Calculated properties

Formula	Space group	Functional	Calculated energy band gap [eV]
calcium hexafluorotitanate	Fm-3m, #225	PBEsol	4.82